Al3IrNi2Y3 (space group P-62m), (11-21) surface, ISPIN = 1; r2SCAN; surface energy: 1.40 J/m²
film of KMgF3 (110) [Pm-3m] on ZnCN2 (110) [I-42d]; r2SCAN+rVV10 with HSE06 band edges; valence offset (film less substrate): -3.90 eV; conduction offset (film less substrate): 0.975 eV
NbN (100) [Fm-3m]/NbC (100) [Fm-3m]; r2SCAN+rVV10; work of separation: 3.39 J/m²; shortest distance across: 2.18 Å; contact potential: -0.472 eV
Ir (100) [Fm-3m]/Sb2S3 (100) [Pnma]; r2SCAN+rVV10 (remark: this method failed a lab check: work of separation); work of separation: 2.20 J/m²